Calculated properties

The etch step (*O)SiF3 + H(g) → *OH + SiF3(g) (H• breaking the last Si-O back bond, from the O side; once the site has reacted with 1 HF) on α-quartz SiO2(0001) with a geminal silanol density of 9.7 nm⁻² (1.44 nm² surface cell) was studied in rev-vdW-DF2//r²SCAN+rVV10 (remark: not checked against measurements), where its reaction energy (from the separated reactants to the separated products) equals 0.39 eV.